First-principles data

| Crystal | Space group | Case | Method | Ionization potential [eV] |
|---|---|---|---|---|
| (01-12) Ba3ZrSn2O9 surface | P-3m1, no. 164 | terminated by a half-occupied layer of O over BaSnO, 2 O and BaZrO, from the bulk band edges | HSE06 | 6.69 |
| Cs2LiCo(CN)6 | Fm-3m | (110) surface, ending in 2 N over 2 C, from the bulk band edges | r2SCAN | 8.04 |
| (0001) K4HgAs2 surface | R-3m, no. 166 | terminated by K over As, from the bulk band edges | r2SCAN+rVV10 | 2.54 |
| Cs4PbO3 | P21 | (100) surface, ending in Cs over Cs and O, from the bulk band edges | r2SCAN+rVV10 | 1.83 |